DFT results

ZrV₂N (Cmmm, #65) by HSE03 → density of states N(E) averaged over approximately E_F ± 0.2 eV 0.682 states/eV per atom, average band velocity magnitude at E_F 3.651 10⁵ m/s
NbSnS₃Se (P3m1, #156), in the NbPtS₃Se lattice by vdW-DF → density of states N(E) averaged over approximately E_F ± 0.2 eV 0.367 states/eV per atom